With r2SCAN meta-GGA, we obtain for Ir2PdGe (Cm) an average volume per atom of 15.0 A^3/atom.
Calculations on MgBe$_{2}$S$_{3}$ (Cc) with r2SCAN meta-GGA yield a compression modulus of 82 GPa.